Computed values

PBEsol gives cubic AgNiAu2 (F-43m, cubic) (remark: doubtful) a DOS near E_F (about ±0.2 eV) of 0.483 states/eV per atom. PBEsol gives BaInBi (P63/mmc) (remark: doubtful) a DOS near E_F (about ±0.2 eV) of 0.728 states/eV per atom. r2SCAN gives hexagonal BP (P-6m2, hexagonal) a DOS near E_F (about ±0.2 eV) of 0.281 states/eV per atom and an average Fermi velocity of 16.16 10⁵ m/s. r2SCAN gives PtPdGeSi (P21/m) (-1% biaxial strain in the (100) plane) a DOS near E_F (about ±0.2 eV) of 0.245 states/eV per atom, a strain energy E_s of 2.352 meV/atom and an average in-plane stress (σ_xx + σ_yy)/2 (tensile > 0) of -2.368 GPa.